DFT results

Crystal & Space group & Case & Theory & Remark & Result \\
\hline
In$_{2}$Au$_{2}$Cu & P$\bar{3}$m1, #164 & - & PET-OMat-S (machine-learned potential) & - & lowest optical phonon at the zone centre (negative if imaginary) 39.17 cm⁻¹ \\
In$_{2}$AuPt$_{11}$Sc$_{2}$ & I4/mmm, #139 & - & PBEsol & - & lattice constant a 5.650 Å; lattice constant c 15.84 Å; density 17.48 g/cm³; mean distance to the nearest neighbour 2.800 Å \\
Si6H16O4P2 & P-1 & - & HSE06+D3(BJ) & - & calculated band gap 4.52 eV \\
Ni$_{3}$Pt$_{2}$Si$_{4}$ & P3m1, #156 & - & mBEEF & - & formation energy -0.33 eV/atom \\
Li$_{2}$SiF$_{6}$ (lithium hexafluorosilicate) & P321, #150 & - & PBEsol & - & static dielectric constant 6.9 \\
AlIrLu & P$\bar{6}$2m, #189 & (0001) biaxial strain, ε = -3.6% & HSE06 & - & volume 18.2 Å³/atom \\
Si$_{5}$Ge$_{6}$C & Pm, #6 & 1.5 GPa & PBEsol & - & volume 19.2 Å³/atom \\
CsClF$_{2}$ & P6$_{3}$/mmc, #194 & - & PBEsol & - & mean electronic relative permittivity 2.104; long-wavelength refractive index (mean over directions) 1.450; birefringence (extraordinary less ordinary index) 0.203 \\
Al (aluminum) & Pm$\bar{3}$n, #223 & - & TPSS & - & density of states within about 0.2 eV of the Fermi level 0.397 states/eV per atom \\
Sn$_{4}$AuCo$_{2}$ & R$\bar{3}$m, #166 & 10 GPa & r2SCAN & - & change in volume -7.120 % \\
TiHf$_{3}$S$_{5}$Se$_{3}$ & P3m1, #156 & - & rev-vdW-DF2 & - & calculated band gap 0.00 eV \\
Pt$_{3}$Si$_{4}$ & C2/m, #12 & - & MACE-MPA-0 (machine-learned potential) & without LO-TO splitting & highest zone-center phonon frequency 345 cm-1 \\